Computed values

crystal, symmetry, case, method, remark, result
hydroxylated m-HfO2(-111) with 2.3 terminal and 2.3 bridging OH groups per nm², -, "band of the Al-C stretch of CH3 bonded to Al and Hf (mixed with the Al-O stretch of OH bonded to Al and Hf; one mode per cell) at the reacting site after the step O-H* + AlMe3 → O-AlMe2* + CH4, supercell cross-section 1.3 nm²", DFT-PBEsol, the product may have lower forms, mean bond distance of the stretching bonds 2.023 Å
amorphous-phase Y2Si2O7, -, "one triplet O2 molecule, diffusion bottleneck in a single cell, its center 1.75 Å from the closest atom of the guest-free glass, closest contact d(O···O) = 2.23 Å", r2SCAN+rVV10, "not checked against measurements; a learned potential made the glass; bonds of the glass change; the search can miss sites where the gas takes an electron or reacts; what the saddle joins is unconfirmed; the barrier is only a lower bound for its path; the gas is partly an ion, which semilocal DFT favours; some of the gas's spin passes to the glass; one of the path's saddles is unconfirmed, so the barrier may be too low; a lower path may be missing", "permeation activation energy EP (maximum along the most favorable pathway through the glass, measured from the free gas) 2.69 eV; diffusion barrier (highest point on the lowest-barrier path through the glass, relative to the lowest-energy site) 2.49 eV; ZPE correction to the permeation barrier 0.05 eV"
amorphous gallium-zinc oxide (2:1 Ga:Zn), -, "Ga atom (bonded to 6 O; to 5 O without the defect; 3.68 Å from the defect) at an O vacancy (charge +2; the missing O was bonded to 2 Ga and 1 Zn; nearest metals Zn at 1.7 Å, Ga at 2.2 Å, Ga at 2.6 Å, Ga at 3.1 Å and Zn at 3.1 Å)", DFT (r2SCAN), "not checked against measurements; a learned potential made the glass; includes a lasting rearrangement of the glass; without the cell's charged background, about 0.2 eV higher per unit of positive charge; with the core hole its sign may differ", "ΔEB(Ga 1s, initial state) with respect to the pristine-film Ga average -0.31 eV; change in the atom's initial-state Ga 1s binding energy on introducing the defect -0.08 eV"
diamond(111) with one H on each top C atom, -, "etch step (*C)3CH + NF2(g) → (*C)3C• + NHF2(g) (NF2• taking H), supercell cross-section 0.88 nm²", RPBE//r2SCAN+rVV10, not checked against measurements, ΔE (separated reactants → separated products) 1.04 eV; reaction energy before product desorption (relative to isolated reactants) 0.99 eV; desorption energy of the gas-phase product 0.05 eV
reaction 3 HfCl4(g) + 9/2 (CH3)2NNH2(g) → Hf3N4(s) + 9/2 CH3NCH2(g) + 12 HCl(g) + 1/2 NH3(g), -, -, rev-vdW-DF2, "this method missed its lab check, putting depositions too far uphill", "reaction energy (electronic) 6.75 eV; reaction free energy ΔG(T = 200 °C, pi = 1 bar for each gas) -0.86 eV; reaction free energy ΔG(T = 300 °C, pi = 1 bar for each gas) -2.11 eV; reaction free energy ΔG(T = 400 °C, pi = 1 bar for each gas) -3.38 eV"
monoclinic gallia, -, "O vacancy adjacent to substitutional C on the O site (V(O)–C(O)), at O sites with 4 Ga neighbors (average 2.01 Å) and 3 Ga neighbors (average 1.87 Å), spin moment 1 μB in the -1 charge state and 0 μB in the -2 charge state, with the -1 charge state in a metastable structure", DD-r2SCAN, one charge is never the lowest (negative U); the host also self-traps holes; such values missed their lab check, emission FWHM at 0 K for hole capture in charge state -2 0.51 eV
GaN (gallium(III) nitride), -, "substitutional Zn on the Ga site adjacent to substitutional Li on the Ga site (Zn(Ga)–Li(Ga)), charge -1, spin 1, about Cs symmetry, nucleus: Ga with 4 N at 1.92 to 1.95 Å, 1.95 Å from the atom with the most spin", r2SCAN on HSE06 geometries, the isotropic part lacks core polarization; in a test radical the isotropic part was over 25% off the all-electron value, isotropic hf interaction constant a of ⁶⁹Ga -48.2 MHz; axial hyperfine coupling constant b of ⁶⁹Ga (with A∥ = a + 2b) 1.11 MHz
Al2O3/Si(001), -, Si atom (bonded to 1 O at 1.81 Å and 2 Si at 2.33 Å; 0.0 Å from the defect's centre; 0.6 Å into the Si from the interface) at a Si dangling bond (backed by two Si and one O) (charge -1; 0.6 Å into the Si from the interface) in a stack, PBEsol ΔSCF on HSE06 geometries, atoms' shifts narrowly missed their lab check; one small model of the interface; the frozen core made Si's shifts 12% too large in test molecules, "Si 2p core-level shift (CLS) referenced to the same atom in the defect-free cell -0.81 eV; Si 2p binding-energy shift excluding final-state screening, vs. the same atom with no defect -0.53 eV; final-state relaxation contribution to the Si 2p BE shift vs. the same atom with no defect -0.28 eV"
bare GaAs(110), -, "C atom (bonded to H and 2 C; one of 2 alike) of intact adsorbed MgCp2, coverage 0.74 per nm²", HSE06 ΔSCF on r2SCAN+rVV10 geometries, "not checked against measurements; partly dissociated, with a bond stretched by over 18%", "C 1s core-level shift with respect to C bound to H, 2 C and Mg in gas-phase magnesocene -1.16 eV"
H2 adsorbed on Ir(111) precovered with 1.2 (Cp) per nm², -, 1.61 nm² cell, r2SCAN+rVV10//rev-vdW-DF2, the same calculation in rev-vdW-DF2 missed its lab check on clean surfaces, E_ads (negative if bound) -0.09 eV
macedonite (lead titanium oxide), -, interstitial Pd (Pd(i)), DD-RSH-CAM, a lower state may be missing; less sure for a partly filled d or f shell; this method missed its lab check, (2+/+) charge transition level above the VBM 2.29 eV; (2+/+) charge transition level below the CBM 1.57 eV; (+/0) charge transition level above the VBM 2.67 eV; (+/0) charge transition level below the CBM 1.19 eV
hydroxylated bixbyite Y2O3(111) surface with 3.1 bridging OH groups per nm², -, "C atom (in CHO2; bonded to H and 2 O) of reacted HCOOH (split into CHO2 (on Y) and H (on O)), θ = 0.52 nm⁻²", HSE06 ΔSCF on r2SCAN+rVV10 geometries, "its lab check passed, but had no case like this; other products may be lower; less sure, as electrons probably drifted into a level that the hole pulls down", "C 1s BE (vs. E_vac of the adsorbate-free surface, one-point calibration to experiment) 293.02 eV"
the reaction RhCl(PF3)2* → RhCl(PF3)* + PF3* on Rh(211) precovered with 7.9 NH per nm², -, 1.78 nm² cell, harmonic transition-state theory on rev-vdW-DF2, "this method missed its lab check on clean surfaces' barriers; an adsorbed state may be short-lived; it may split as it lands; the saddle has no imaginary mode on a rigid slab; may be too fast, as any rise to the separated fragments isn't counted", log₁₀ of the forward rate constant kf (s⁻¹) at 200 °C 11.7; log₁₀ of the forward rate constant kf (s⁻¹) at 300 °C 11.7; log₁₀ of the forward rate constant kf (s⁻¹) at 400 °C 11.7
Ti2CN, "I4_1/amd, #141", "potassium at the titanium position, ordered phase of the alloy", DFT (r2SCAN), not checked against measurements, heat of solution of potassium (references: bulk K and bulk Ti) 8.92 eV
amorphous In-Ga-Zn oxide (In:Ga:Zn = 2:1:2), -, "O atom (bonded to 2 In and 1 Ga; 3.89 Å from the defect) at interstitial H (charge +1; as a hydroxyl; nearest metals In at 2.6 Å, In at 2.7 Å, Ga at 2.7 Å, In at 2.8 Å and In at 3.0 Å)", LAK on r2SCAN geometries, "such values missed their lab check; a learned potential made the glass; the sign means little, as η is near 1", ¹⁷O NMR quadrupolar coupling parameter C_Q 3.59 MHz
monoclinic zirconium oxide, P21/c, "substitutional Tc on the Zr site (Tc(Zr)), charge -1, spin 1, about C1 symmetry, nucleus: O with 3 Zr at 2.13 to 2.25 Å and 1 Tc at 2.22 Å, 2.22 Å from the atom with the most spin", hybrid DFT (HSE06), -, l = 1 component of the spin population in the atom's PAW sphere 0.010 electrons
layered hexagonal (held flat) BeO with Mg on 41.7% of the cation sites, -, "stress-free, one quasi-random Be28Mg20O48 cell", HSE06 on r2SCAN+rVV10 geometries, not checked against measurements, "energy difference from the wurtzite phase, E − E_wurtzite 164.1 meV per formula unit"
"Si dangling bond (backed by one Ge, one O and one Si) with Sb in place of the Si near the interface of HfO2/SiO2 on Si0.5Ge0.5(001) strained to Si", -, "distance into Si0.5Ge0.5 from interface 1: 0.6 Å (upper (001) face of Si0.5Ge0.5, SiO2 overlayer)", HISS, one site in one model; not checked against measurements, passivation reaction energy (negative if exothermic) exchanging atoms with rhombohedral Sb and Si (Fermi level at mid-gap of Si0.5Ge0.5) 0.19 eV
cleavage of the Ge–Ge bond in the Ge cluster model GeH(GeH3)(OH)-GeH3 by aqueous NH2O⁻, -, "associative attack at 1 molar etchant, with 3 more water molecules included explicitly", LC-ωPBE-D3(BJ)/SMD//B3LYP-D4, this method missed its lab check, "Gibbs free energy of association of the separated reactants into the reactant complex at 25 °C 4.7 kJ/mol; free energy of intermediate 1 (adduct) at 25 °C with respect to the separated reactants 13.5 kJ/mol; Gibbs free energy of the second intermediate (bond cleaved, new group on the central atom) relative to the separated reactants at 25 °C 64.0 kJ/mol; G_rel of the 3rd TS (H transfer, T = 25 °C, zero at separated reactants) 82.2 kJ/mol; relative Gibbs energy of the post-reaction complex (25 °C, separated reactants as zero) 10.7 kJ/mol"
gaseous TaF4(NCO), -, name: tetrafluoro(isocyanato)tantalum, binary-encounter-Bethe (BEB) theory on G0W0 levels//ωB97X-D3(BJ), not checked against measurements, electron-impact ionisation rate coefficient for Maxwellian electrons at kT = 2 eV 5.3e-17 m³/s; electron-impact ionisation rate coefficient for Maxwellian electrons at kT = 3 eV 7.5e-16 m³/s; electron-impact ionisation rate coefficient for Maxwellian electrons at kT = 5 eV 7.7e-15 m³/s; electron-impact ionisation rate coefficient for Maxwellian electrons at kT = 10 eV 5.7e-14 m³/s
amorphous-phase CaMgSi2O6, -, "one H2 molecule, at one cell's bottleneck, in a ring of 2 Mg, 3 Si and 5 O atoms, centred 2.01 Å from the nearest atom of the undisturbed glass, closest contact H to O 2.16 Å, at the transition state", r2SCAN+rVV10, "a learned potential made the glass; one of the path's saddles is unconfirmed, so the barrier may be too low", highest harmonic vibrational wavenumber of the guest in the rigid glass 4430 1/cm; 2nd highest harmonic frequency from the guest-only partial Hessian 890 1/cm; 3rd highest guest harmonic frequency in the frozen-host approximation 580 1/cm; 4th highest harmonic eigenfrequency of the guest with the glass immobilised 430 1/cm; 5th highest harmonic eigenfrequency of the guest with the glass immobilised 220 1/cm
Si4O5N2/Si(001), -, O atom (bonded to 2 Si at 1.59 to 1.66 Å with an angle of 149°; 2.7 Å from the defect's centre; 0.7 Å into the amorphous Si4O5N2 from the interface) at a regular Si-Si bond with added F (charge -1; 1.0 Å into the Si from the interface) in a stack, PBEsol ΔSCF on HSE06 geometries, atoms' shifts narrowly missed their lab check; one small model of the interface; atoms move off their sites; a bond of the stack has broken, "core-level shift (CLS) of O 1s from its mean binding energy inside the pristine (defect-free) amorphous Si4O5N2 -1.62 eV; initial-state contribution to the O 1s core-level shift relative to the mean line position inside defect-free amorphous Si4O5N2 -1.04 eV; O 1s binding energy shift arising from final-state effects, relative to the average line inside the amorphous Si4O5N2 in the absence of the defect -0.58 eV"
the gas-phase protolysis TiBr3F + HF → TiBr2F2 + HBr, -, -, transition-state theory with Eckart tunneling on ωB97M-V//ωB97X-D3(BJ), this method missed its lab check on rates, common logarithm of the limiting high-pressure reaction probability per collision at 100 °C -8.3; common logarithm of the limiting high-pressure reaction probability per collision at 200 °C -7.4; common logarithm of the limiting high-pressure reaction probability per collision at 300 °C -6.8; common logarithm of the limiting high-pressure reaction probability per collision at 400 °C -6.3
CdI2-type hafnium disulphide, -, substitutional Te on the S site (Te(S)), DD-RSH-CAM, a further charge may be stable, most positive stable charge 4 e; lower limit of the stable charge states 0.00 e